Computed values

Calculations on an interstitial O2 molecule in amorphous In-Ga-Zn oxide (In:Ga:Zn = 2:1:3) (Fermi level at the conduction band minimum, against O2 gas) with DD-PBE0 (remark: a learned potential made the glass; not checked against measurements, and a related check on crystals missed; without dispersion) yield a standard deviation of the energy of formation at charge -1 across sites neighbouring voids of 0.35 eV. With HSE06 (relaxed in HSE06), we obtain for one added water molecule (whole or as two hydroxyls) in amorphous Ga-Zn oxide (Ga:Zn = 1:2) (Fermi level at the conduction band minimum, against water vapour) (remark: a learned potential made the glass; not checked against measurements, and a related check on crystals missed; without dispersion) a site-to-site scatter (1σ) of the formation energy next to voids, q = 0, two hydroxyls of 0.36 eV and a SD of ΔH<sub>f</sub> over void-adjacent sites, q = 0, molecule intact of 0.27 eV. With HSE06 (relaxed in HSE06), we obtain for a single water molecule incorporated molecularly or as two hydroxyl groups in amorphous indium gallium zinc oxide (In:Ga:Zn = 1:4:1) (E<sub>F</sub> = E<sub>CBM</sub>, with H2O(g) as reference) (remark: a learned potential made the glass; not checked against measurements, and a related check on crystals missed; without dispersion) a site-to-site scatter (1σ) of the formation energy next to voids, q = 0, two hydroxyls of 0.35 eV and a SD of ΔH<sub>f</sub> over void-adjacent sites, q = 0, molecule intact of 0.23 eV.